Calculated properties

CaRhAl in Pnma by DFT-r2SCAN -> average Bader charge of Ca 1.32 e, average Bader charge of Rh -2.57 e, average Bader charge of Al 1.26 e
LaIrSb in I4$_{1}$md by r2SCAN+rVV10 -> average Bader charge of La 1.62 e, average Bader charge of Ir -1.30 e, average Bader charge of Sb -0.32 e